First-principles data

crystal & space group & case & functional & volume per atom [Å3/atom] \\
\hline
hexagonal ordered GaSe₀.₅S₀.₅ & P6̄m2 & at p = 1 GPa & DFT-LDA & 21.4 \\
L21 CrMn₂Al & Fm3̄m & - & MACE-MPA-0 (machine-learned potential) & 12.0 \\